HSE06 hybrid DFT gives RbBr3 (R-3m) a density of 2.526 g/cm³, a mean distance to the nearest neighbour of 2.782 Å, a lattice constant a of 5.646 Å, a lattice constant c of 23.23 Å and a mean distance from the Rb site to its 6 nearest neighbours of 3.523 Å.
rev-vdW-DF2 predicts that PtHf3Se8 (P1) (atomic ordering with Cm symmetry) has a density of 7.782 g/cm³ and a mean distance to the nearest neighbour of 2.622 Å.
r2SCAN+D3(BJ) gives SbS2H (R3m) a density of 4.899 g/cm³, a mean distance to the nearest neighbour of 2.441 Å, a lattice constant a of 3.708 Å, a lattice constant c of 15.96 Å and a mean distance from the Sb site to its 3 nearest neighbours of 2.141 Å.
r2SCAN meta-GGA predicts that AuGeSb (F-43m) (+3% uniaxial strain along [110]) has a density of 9.213 g/cm³, a mean distance to the nearest neighbour of 2.801 Å, a shortest distance from Au to its first shell of neighbours of 2.790 Å, a longest distance from Au to its first shell of neighbours of 2.892 Å and a mean transverse strain of -1.219 %.
r2SCAN meta-GGA predicts that Zr3CO (R-3) has a density of 6.718 g/cm³, a mean distance to the nearest neighbour of 2.278 Å, a lattice constant a of 5.702 Å, a lattice constant c of 15.89 Å and a mean distance from the C site to its 6 nearest neighbours of 2.291 Å.
HSE06+D3 gives CTe2 (Pnma) a density of 3.871 g/cm³, a mean distance to the nearest neighbour of 1.898 Å, a lattice constant b of 7.555 Å, a lattice constant c of 6.482 Å and a mean distance from the Te site to its first shell of neighbours of 1.898 Å.
rev-vdW-DF2 gives In4SnSe7 (P-3m1) (remark: doubtful) a density of 6.055 g/cm³ and a lattice constant c of 21.97 Å.
DFT (PBEsol) predicts that InTbS2 (R-3m) has a density of 5.725 g/cm³, a mean distance to the nearest neighbour of 2.827 Å, a lattice constant a of 3.925 Å, a lattice constant c of 22.04 Å and a mean distance from the In site to its 6 nearest neighbours of 3.129 Å.
r2SCAN meta-GGA gives GaAl2Sb2As (I4mm) a density of 5.566 g/cm³, a mean distance to the nearest neighbour of 2.707 Å, a lattice constant a of 3.948 Å, a lattice constant c of 16.92 Å and a mean distance from the Sb site to its 6 nearest neighbours of 2.840 Å.
DFT (PBEsol) predicts that Zn3Cr (I4/mmm) (↑↓↑↓ spin stacking of (110) planes) has a density of 7.648 g/cm³ and a mean distance to the nearest neighbour of 2.620 Å.
DFT (PBEsol) predicts that Pt4Co (I4/mmm) (↑↓↑↓ spin stacking of (101) planes) has a density of 19.67 g/cm³ and a mean distance to the nearest neighbour of 2.644 Å.
DFT (PBEsol) gives Ga5Fe10Si (Immm) a density of 8.304 g/cm³, a mean distance to the nearest neighbour of 2.409 Å, a lattice constant a of 6.127 Å, a lattice constant b of 7.810 Å, a lattice constant c of 7.817 Å and a mean distance from the Si site to its 12 nearest neighbours of 2.553 Å.
HSE06 hybrid DFT predicts that InSbF6 (R-3) has a density of 4.142 g/cm³, a mean distance to the nearest neighbour of 2.036 Å, a lattice constant a of 7.762 Å, a lattice constant c of 8.081 Å and a mean distance from the Sb site to its 6 nearest neighbours of 1.899 Å.
r2SCAN meta-GGA predicts that Ga3Au4Sb (I4/mmm) has a density of 11.45 g/cm³, a mean distance to the nearest neighbour of 2.661 Å, a lattice constant a of 5.468 Å, a lattice constant c of 10.85 Å and a mean distance from the Ga site to its 6 nearest neighbours of 2.713 Å.
r2SCAN meta-GGA predicts that Mo4Hf3 (I4/mmm) has a density of 12.29 g/cm³, a mean distance to the nearest neighbour of 2.804 Å, a lattice constant a of 3.260 Å, a lattice constant c of 23.38 Å and a mean distance from the Hf site to its 8 nearest neighbours of 2.873 Å.
r2SCAN meta-GGA predicts that NiHf3C (Cmcm) has a density of 12.56 g/cm³, a mean distance to the nearest neighbour of 2.348 Å, a lattice constant a of 3.282 Å, a lattice constant b of 11.13 Å, a lattice constant c of 8.774 Å and a mean distance from the C site to its 6 nearest neighbours of 2.285 Å.